DFT results

crystal & symmetry & method & theoretical E$_{gap}$ [eV] \\
\hline
RuTa$_{2}$W$_{2}$ & Fmmm & hybrid DFT (HSE06) & 0.00 \\